Calculated properties

HSE06 gives interstitial W inside the layer in free-standing monolayer WSSe (Janus 2H) (remark: the same atoms are lower as another defect; such values missed their lab check) a (0/+) thermodynamic transition level above the valence band edge of 0.13 eV, a (0/+) thermodynamic transition level below the conduction band edge of 2.11 eV and a charge-state transition energy E(+1/0) on the absolute vacuum scale of -5.69 eV.